First-principles data

PdTlLiF6 (P42nm) | r2SCAN shifted to the HSE06 gap | RI (long-wavelength limit) 1.66 | high-frequency dielectric constant 2.77 | index of refraction n for 589 nm light 1.70 | long-wavelength Δn 0.039 | Δn at 589 nm 0.035 | Abbe number 21
PtNi8P2 (Cm) | DFT-r2SCAN | magnetic moment 0.0 Bohr magnetons per atom
YSe2O6 (P21/c) | DFT-r2SCAN | magnetic moment 0.0 Bohr magnetons per atom
NiAs-type nickel bismuthide (P63/mmc) | DFT-r2SCAN | density of states at the Fermi level 0.63 per eV per atom